DFT results

Crystal  Symmetry  System  Functional  Result
ThGa  Pnma  +1.5% [001] uniaxial strain, lateral dimensions fixed  DFT-r2SCAN  electronic DOS in a window of about ±0.4 eV centered on the Fermi energy 0.832 states/eV per atom; ΔE vs. the undeformed cell 2.615 meV per atom; σ (uniaxial, tension positive) 2.146 GPa
Cd4HgSe5  I-4  -  MACE-MPA-0 (machine-learned potential)  C44 19.17 GPa
2H-WSe2  -  uniaxial strain ε = -3.6% along [0001]  DFT (LDA)  lowest zone-center optical phonon frequency (negative if imaginary) 32.68 1/cm
SnSiO4  F-43m  -  rigid-ion Morse (force field)  volume per atom 22.5 Å^3/atom
Ti3Nb3Al2C4  P3m1  +2% uniaxial strain along [11-20], other dimensions held  PET-MAD-S 1.6 (machine-learned potential)  ΔE vs. the undeformed cell 5.447 meV per atom; σ (uniaxial, tension positive) 6.611 GPa
Na8VP4  Fd-3m  -  DFT-PBE  length of lattice vector a 13.41 Å
In4TeSeS2  P3m1  under biaxial strain of +1.5% in the (0001) plane  DFT-HSE06  calculated bandgap 0.71 eV
KLaSn2O6  P4/mmm  -  PBEsol+U  volume per atom 13.4 Å^3/atom
H2Mg2SiO5  Imm2  (001)-plane biaxial strain: +2%, cell clamped out of plane  DFT-r2SCAN  average nearest-neighbor distance ⟨dNN⟩ 1.469 Å; shortest Si nearest-neighbour distance 1.626 Å; first-shell Si bond distance (max.) 1.653 Å
MnFePd3Pt3  Amm2  -  DFT-r2SCAN  electronic DOS in a window of about ±0.2 eV centered on the Fermi energy 0.623 states/eV per atom; spin polarization near the Fermi level -9.75 %; maximum local spin moment 4.029 Bohr magnetons
HgBe3S2Se2  Pmm2  -1% biaxial strain in the (010) plane  HSE06@PBE  calculated bandgap 2.35 eV
SnNBr  -  sheet  HSE06@PBE  conduction band minimum below the vacuum level 4.85 eV